Simulation summary

MgZrIrGa [F-43m, No. 216] was studied in r²SCAN, where its volume equals 16.4 Å³ per atom.